rutile GeO2 in P42/mnm, vacancy of Ge, charge -2, spin 1, about Ci symmetry, nucleus: Ge with 6 O at 1.74 to 1.96 Å, 1.9 Å from the atom with the most spin, mean of 2 alike by DD-PBE0 on HSE06 geometries -> nuclear quadrupole coupling constant C<sub>Q</sub> of ⁷³Ge 35.8 MHz, Voronoi spin population of the atom -0.007 electrons
interstitial H in amorphous InGaZnO4 of low density (4.75 g/cm³), charge +1, as a hydroxyl whose O is bonded to Ga at 1.84 Å, Zn at 1.93 Å, with the next O 2.21 Å from H by r2SCAN (remark: a learned potential made the glass; this method's wavenumbers just missed their lab check) -> O-H stretching frequency in the harmonic approximation 3578 1/cm, d_O-H 0.975 Å, q<sub>Bader</sub>(H) 0.62 e
dissociative electron ionisation of an isolated HOBr molecule giving neutral OH, Br⁺ and 2 outgoing electrons by CCSD(T)//ωB97X-D3(BJ) (remark: not checked against measurements) -> E<sub>th</sub> (thermochemical, 0 K) 13.74 eV
α-quartz SiO2(0001) with 9.7 geminal silanols per nm², reaction O-H* + HfCl4 → O-HfCl3* + HCl (first ligand exchange), 1.44 nm² cell by transition-state theory on ωB97M-V//r²SCAN+rVV10 (remark: r2SCAN+rVV10 missed its lab check on barriers; a higher saddle may lie on the way; the products lie above the transition state) -> lg(r/s⁻¹) per free surface site, gas → TS, 1 Torr, 300 °C 3.9, lg(r/s⁻¹) per free surface site, gas → TS, 1 Torr, 400 °C 3.4, log10 of the rate coefficient in s⁻¹ for crossing the barrier out of the adsorbed state at 100 °C 1.4, log10 of the rate coefficient in s⁻¹ for crossing the barrier out of the adsorbed state at 200 °C 3.7, log10 of the rate coefficient in s⁻¹ for crossing the barrier out of the adsorbed state at 300 °C 5.3, log10 of the rate coefficient in s⁻¹ for crossing the barrier out of the adsorbed state at 400 °C 6.3
AlMe3 adsorbed on Ru(0001), with a quarter layer of O in hcp hollows (2×2), coverage 0.99 per nm², intact by r²SCAN+rVV10 (remark: partly dissociated, with a bond stretched by over 18%; at best metastable, as a reacted form is lower in r2SCAN+rVV10) -> shortest Al(adsorbate)-Ru(surface) bond length 2.61 Å, shortest C(adsorbate)-Ru(surface) bond length 2.22 Å, shortest Al(adsorbate)-O(surface) bond length 1.86 Å, largest change in Al-C bond length on adsorption 0.419 Å, largest change in C-H bond length on adsorption 0.020 Å
amorphous oxide with a metal composition of In:Ga:Zn = 1:3:6, O atom (bonded to 1 In and 3 Zn; 3.27 Å from the defect) at an O vacancy holding one H (charge -1; as H on metal; the missing O was bonded to 2 Ga and 2 Zn; nearest metals Ga at 1.3 Å, Zn at 1.8 Å, Zn at 2.0 Å, Zn at 3.1 Å and Ga at 3.6 Å) by LAK on r²SCAN geometries (remark: such values missed their lab check; a learned potential made the glass; metals trap two of the electrons, and in HSE06 such forms are almost never as stable as charge +1; includes a lasting rearrangement of the glass) -> ¹⁷O C_Q -1.90 MHz
amorphous carbon-doped silicon oxide (SiCOH) with a methyl/Si molar ratio of two thirds (represented by Si<sub>27</sub>C<sub>18</sub>O<sub>45</sub>H<sub>54</sub>), one NO molecule, at one cell's bottleneck, centred 1.87 Å from the nearest atom of the undisturbed glass, closest contact O to H 2.32 Å by transition-state theory on r²SCAN+rVV10 (remark: not checked against measurements; the glass is a bond-switching model; the search can miss sites where the gas takes an electron or reacts; uncertain by an order of magnitude or more; a real film may be far more permeable) -> base-10 logarithm of the gas permeability of that cell in mol/(m·s·Pa) at 25 °C in the dilute limit -21.5, base-10 logarithm of the gas permeability of that cell in mol/(m·s·Pa) at 200 °C in the dilute limit -19.1, base-10 logarithm of the gas permeability of that cell in mol/(m·s·Pa) at 400 °C in the dilute limit -17.9
amorphous oxide with a metal composition of In:Ga:Zn = 1:1:4, In atom (bonded to 6 O; 3.59 Å from the defect) at an O vacancy holding one H (charge -1; as H on metal; the missing O was bonded to 1 Ga and 2 Zn; nearest metals Zn at 1.6 Å, Zn at 1.7 Å, Zn at 2.1 Å, Zn at 2.2 Å and Zn at 3.3 Å) by r2SCAN (remark: not checked against measurements; a learned potential made the glass; it may ionize in a larger cell; metals trap two of the electrons, and in HSE06 such forms are almost never as stable as charge +1; includes a lasting rearrangement of the glass; without the cell's charged background, about 0.2 eV higher per unit of positive charge; with the core hole its sign may differ) -> initial-state In 1s core-level shift (CLS) from the mean In binding energy in the defect-free film -0.51 eV, ΔE<sub>B</sub>(In 1s, initial state) with respect to the same site in the defect-free cell 0.08 eV
gas-phase dissociation NbF4(NHMe) → NbF3(NHMe) + F by B2GP-PLYP-D3(BJ)//ωB97X-D3(BJ) (remark: not checked against measurements) -> BDE at 0 K 5.42 eV
an isolated pair of neutral Li and Cu atoms, lowest electronic state found, positive if the Cu end is positive by scalar-relativistic r²SCAN -> electric dipole moment μ(r = 0.07 Å) -0.26 D, electric dipole moment μ(r = 0.1 Å) -0.28 D, electric dipole moment μ(r = 0.125 Å) -0.23 D, electric dipole moment μ(r = 0.15 Å) -0.17 D, electric dipole moment μ(r = 0.2 Å) -0.16 D, electric dipole moment μ(r = 0.25 Å) -0.24 D
gaseous Si(OCH3)2(CH2CH2CH3)(OSiF(OSiH3)2) by ωB97X-D3(BJ) -> permanent dipole moment 3.79 D
zinc–osmium neutral-atom pair in isolation, lowest electronic state found, head-on collision, by centre-of-mass energy by scalar-relativistic LDA (remark: not checked against measurements; lacks spin-orbit coupling, which matters here) -> apsis of the collision at 1 eV 1.903 Å, apsis of the collision at 3 eV 1.786 Å, apsis of the collision at 10 eV 1.584 Å, apsis of the collision at 30 eV 1.358 Å, apsis of the collision at 100 eV 1.099 Å
cleavage of fluorine from surface-bound SiH<sub>2</sub>F<sub>2</sub>, with SiH<sub>2</sub>F and F both staying adsorbed, on NbSi<sub>2</sub>(10-12) terminated by silicon by rev-vdW-DF2 (remark: this method missed its lab check) -> forward barrier E<sub>a</sub>,fwd, referenced to the adsorbed reactant 0.55 eV, transition-state energy referenced to the vapour-phase reactant -0.30 eV
TiSi in the amorphous state, melt-quenched by PBEsol (remark: a learned potential made the glass) -> mass density 4.23 g/cc, volume change from the Pnma crystal with as many atoms (uncertain by 0.5 points or more) 2.7 %
amorphous In-Zn-O with In:Zn = 1:1, O atom (neighbours Zn at 1.95 Å (which has 3 O), In at 2.06 Å (4 O), In at 2.12 Å (5 O); 2.58 Å from the defect) at interstitial H (charge -1; as H on metal; nearest metals Zn at 1.6 Å, In at 2.1 Å, In at 2.3 Å, Zn at 2.6 Å and Zn at 3.1 Å) by r2SCAN (remark: not checked against measurements; a learned potential made the glass; usually not the lowest form at this charge; includes a lasting rearrangement of the glass; without the cell's charged background, about 0.2 eV higher per unit of positive charge; with the core hole its sign may differ) -> initial-state O 1s core-level shift (CLS) from the mean O binding energy in the defect-free film -0.40 eV, ΔE<sub>B</sub>(O 1s, initial state) with respect to the same site in the defect-free cell -0.48 eV
gaseous GeF(NH2)3, name: triaminofluorogermane by ωB97M-V without VV10//ωB97X-D3(BJ) -> total dipole moment 0.41 D
Ca- and Nb-codoped o-HfO<sub>2</sub> (Pca2₁), Ca at 3.12% and Nb at 6.25% of the cation sublattice, stress-free, one quasi-random Hf29Nb2CaO64 cell, single domain, axis 1 the long one and 3 along the polarization as counted from fluorite by HSE06 (remark: not checked against measurements) -> elastic modulus C11 356 GPa, elastic modulus C22 408 GPa, elastic modulus C33 401 GPa, elastic modulus C23 129 GPa, elastic modulus C13 100 GPa, elastic modulus C12 134 GPa
bixbyite In2O3 in Ia-3, vanadium (V, which isn't a vacancy) on In's site, on the In site with 6 O neighbours at a mean 2.19 Å, net spin 1 μB at charge +1 and 2 μB at charge 0 by r2SCAN (remark: one charge would lose its carrier to a band; from an extrapolated curve; such values missed their lab check) -> structural relaxation energy of the q = 0 state from the atomic positions of the q = +1 state 0.73 eV, S (q = 0, from the q = +1 geometry) 15
the reaction AlHF* → AlF* + H* on Al-terminated γ-TiAl(110) by rev-vdW-DF2 (remark: this method missed its lab check; no saddle was found on the path) -> maximum energy along the proposed reaction path, relative to the adsorbed reactant 0.18 eV
H-covered Si0.75Ge0.25(001)-2×1, strained to the lattice of Si (−1.0%), reaction H* + H* → H2(g) (recombinative desorption) at the two atoms of one dimer (Si-H and Ge-H), 2.36 nm² cell by transition-state theory on HSE06-D3(BJ)//r²SCAN+rVV10 (remark: r2SCAN+rVV10 missed its lab check on barriers; a higher saddle may lie on the way; one random arrangement of the alloy; other bonds change too; the surface rearranged as it relaxed) -> log10 of the rate constant in s⁻¹ at 400 °C -3.0, log10 of the rate constant in s⁻¹ at 600 °C 0.8, log10 of the rate constant in s⁻¹ at 800 °C 3.2, log10 of the rate constant in s⁻¹ at 1000 °C 4.8
a-Al<sub>2</sub>O<sub>3</sub> with F coverage of 7.2 nm⁻², surface Al atom (bonded to F and 4 O, and to F of the adsorbate; 1.8 Å below the adsorbate-free surface's top heavy atom) beside intact adsorbed MoF6, coverage 0.90 per nm² by PBEsol ΔSCF on r²SCAN+rVV10 geometries (remark: its lab check passed, but had no case like this; one small patch, and a learned potential made the glass; the surface is metastable, as it has a lower form; at best metastable, as a reacted form is lower) -> aluminum 2p3/2 core-electron binding energy shift (ΔCEBE) from the same level in the substrate 0.76 eV
rutile-structured TiO<sub>2</sub> with 1 aluminum substituted for titanium and 1 interstitially incorporated hydrogen per 8 formula units, lowest arrangement found, (001) film at -2% biaxial strain, space group P1, the ideal rutile cell's axes a ≤ b, single domain at 0 K and fixed strain by PBEsol (remark: the same calculation in r2SCAN+rVV10 missed its lab check; undoped rutile TiO2 comes out much too soft) -> directionally averaged static relative permittivity ε<sub>r</sub> 141, static dielectric constant ε<sub>s</sub> normal to the film plane 138, static dielectric constant along a 121, static relative permittivity along the b axis 163, static permittivity parallel to the c axis 138
monolayer GeS in the SnS structure, at -2% strain along the zigzag axis with the other axis held, relaxed from a polar start by r²SCAN+rVV10 (remark: not checked against measurements) -> lattice constant along the armchair direction 4.596 Å, zigzag lattice constant 3.464 Å, geometric thickness (between the outermost planes of atomic centers) 2.62 Å, ferroelectric displacement of the metal atoms in the armchair direction 0.679 Å, 2D in-plane polarization P<sub>in</sub> 568 pC/m, mean effective charge of a metal cation over its polar off-centre shift 4.2 e
aqueous-phase scission of the yttrium–oxygen bond in YCl<sub>2</sub>(H<sub>2</sub>O)-OY(OH)<sub>2</sub>(H<sub>2</sub>O) (a molecular model for Y<sub>2</sub>O<sub>3</sub>) by the HF<sub>2</sub>⁻ ion, 3 further explicit waters, etchant at 1 mol/L, a path on which the metal first binds the new group by ωB97M-V/C-PCM//B3LYP-D4 (remark: this method missed its lab check; the change with temperature is unreliable; the metal has fewer neighbors than in many solids, so may react far more easily than its film; the metal may hold too few waters; ωB97M-V's barriers on metals are below measured ones; forms with a further bridge, which can be much lower, were left out) -> log10 k (Eyring, per bond, k in s⁻¹, 80 °C, 1 M etchant) 2.5
gas-phase reaction AlH3 + NH3 → AlH2(NH2) + H2 by transition-state theory on PBE0-D3(BJ) (remark: not checked against measurements; the barrier from the reactants' complex may be much higher) -> log10(k′/s⁻¹), with k′ the pseudo-first-order rate constant at 100 Pa co-reactant and 200 °C 4.2, log10(k′/s⁻¹), with k′ the pseudo-first-order rate constant at 100 Pa co-reactant and 300 °C 4.1, log10(k′/s⁻¹), with k′ the pseudo-first-order rate constant at 100 Pa co-reactant and 400 °C 4.0
Sn vacancy in free-standing puckered monolayer SnS by r²SCAN+rVV10 (remark: not checked against measurements) -> ΔH<sub>f</sub> for q = 0 with α-Sn as the reservoir 1.56 eV, defect formation energy in the neutral charge state, Sn-rich limit 1.56 eV, defect formation energy in the neutral charge state, S-rich limit 0.79 eV
amorphous oxide with a metal composition of In:Ga:Zn = 2:1:1, Zn atom (bonded to 5 O at 1.85 to 2.49 Å), defect-free, quenched sample 7 by r²SCAN with semicore states (remark: such values missed their lab check; a learned potential made the glass) -> ⁶⁷Zn NMR quadrupolar coupling parameter C_Q -37.8 MHz
cobalt aluminide in Pm-3m, freestanding 1.84 nm thick membrane with (100) surface orientation, made, 13 atomic layers, both faces Al-terminated, 300 K, current along [010] by PBEsol (remark: not checked against measurements) -> ballistic Landauer conductance per unit width at μ − E<sub>F</sub> = -0.2 eV 11.9 G₀/nm, ballistic Landauer conductance per unit width at μ − E<sub>F</sub> = -0.1 eV 12.3 G₀/nm, ballistic Landauer conductance per unit width at μ − E<sub>F</sub> = +0.1 eV 15.6 G₀/nm, ballistic Landauer conductance per unit width at μ − E<sub>F</sub> = +0.2 eV 19.6 G₀/nm
an O vacancy near the interface of amorphous Al2O3 on amorphous InGaZn4O7, 5.1 Å into the amorphous Al2O3 from interface 2, total charge +2, reaction: H in the O vacancy + H on a nearby anion → the vacancy + H2 by HISS (remark: one path at one site in one model; may include a change elsewhere in the stack; not checked against measurements) -> forward activation energy 1.35 eV, reverse energy barrier 1.26 eV, ΔE<sub>rxn</sub> 0.10 eV
amorphous In-Ga-Zn oxide (In:Ga:Zn = 1:3:2), O atom (neighbours Ga at 1.87 Å (which has 4 O), Ga at 1.87 Å (4 O), Ga at 1.88 Å (4 O)), defect-free, quenched sample 4 by r2SCAN (remark: not checked against measurements; a learned potential made the glass) -> initial-state O 1s core-level shift (CLS) from the mean O binding energy in the defect-free film 0.58 eV
the gas-phase reaction cyclo[CH2CH2CH2CH2CHCH] → cyclo[CH2CH2CHCH2CHCH] + H by a collision-limit estimate on r²SCAN-D4//PBE0-D3(BJ) with Lindemann falloff (remark: not checked against measurements) -> log10 of the upper-bound rate coefficient in s⁻¹ (300 °C, 100 Pa N<sub>2</sub> buffer gas) -17.6
Cl substituting for Co at the coincidence interface of Si-terminated CoSi2(111) with Ta-terminated WC-type TaN(0001), one solute atom per 0.86 nm², matched at 7:12 surface cells, rotated by 10.9°, TaN strained by -2.2% and -2.2% by PBEsol (remark: the same calculation in r2SCAN missed its lab check; an idealized interface, with no sites tried inside the TaN; the conductor would break within itself first) -> Rice-Wang strengthening energy per solute atom (positive = strengthening, negative = embrittling), solute remaining on the CoSi<sub>2</sub> surface -3.01 eV